Computed values

Crystal, Space group, Case, Method, Result, lab value
intermetallic Hf₂ZrIn₃, "Cmmm, No. 65", -, r2SCAN, a 4.404 Å; b 13.22 Å; lattice constant c 4.441 Å; density ρ 10.18 g/cc; ⟨dNN⟩ 3.107 Å; smallest interatomic separation 3.091 Å, -
Zr3RuAl3Ge2, P31m, "In substituting for Ge, 1 in 6", r2SCAN, a 6.711 Å; lattice constant c 4.077 Å; average distance from the impurity site to the 9 nearest atoms 2.856 Å; change in cell volume per atom 1.934 %, -
B2 CoFe, "Pm-3m, No. 221", -, r2SCAN, a 2.835 Å, a = 2.855 Å (CsCl type (B2))
VPtGa, Cmcm, "Mo substituting for V, 1 in 8", r2SCAN, a 4.353 Å; b 7.602 Å; lattice constant c 5.379 Å; average distance from the impurity site to the 14 nearest atoms 2.837 Å; change in cell volume per atom 0.395 %, -
intermetallic Fe₆Co₂PtNi, "P4mm, No. 99", "Mn_Fe (next to 4 Fe and 4 Ni), 4.17% Mn-doped", PBEsol, a 2.743 Å; lattice constant c 15.34 Å; average distance from the impurity site to the 8 nearest atoms 2.433 Å; change in cell volume per atom 0.092 %, -
tantalum niobium carbide Ta₄Nb₃C₇, "R-3m, No. 166", "Ge_C (site 2 of 4), 3.57% Ge-doped", r2SCAN, a 3.181 Å; lattice constant c 54.62 Å; average distance from the impurity site to the 6 nearest atoms 2.452 Å; change in cell volume per atom 2.009 %, -
hcp nickel, -, "Ir_Ni, 2.78% Ir-doped", PBEsol, a 2.458 Å; lattice constant c 4.030 Å; average distance from the impurity site to the 12 nearest atoms 2.487 Å; change in cell volume per atom 1.344 %, -
Ga2Si2O7, C2/m, "In substituting for Ga, 1 in 8", r2SCAN, a 6.325 Å; b 8.123 Å; lattice constant c 4.657 Å; average distance from the impurity site to the 6 nearest atoms 2.223 Å; change in cell volume per atom 1.327 %, -
Hf3Zr2S8Te2, P-3m1, -, r2SCAN+D3(BJ), a 3.698 Å; lattice constant c 30.48 Å, -
intermetallic Hf₂MoRu, "P4/mmm, No. 123", "Au_Ru, substituted fraction x = 1/8", r2SCAN, a 3.265 Å; lattice constant c 6.614 Å; average distance from the impurity site to the 8 nearest atoms 2.877 Å; change in cell volume per atom 0.831 %, -
intermetallic Ag₅Cu₄, "I4/mmm, No. 139", -, r2SCAN, a 2.855 Å; lattice constant c 32.47 Å; density ρ 9.956 g/cc; ⟨dNN⟩ 2.648 Å; smallest interatomic separation 2.469 Å, -
intermetallic FeCo₂Ni₄, "R3m, No. 160", "Li_Ni (next to 3 Co and 9 Ni), 6.25% Li-doped", r2SCAN, a 2.471 Å; lattice constant c 42.80 Å; average distance from the impurity site to the 12 nearest atoms 2.486 Å; change in cell volume per atom 0.184 %, -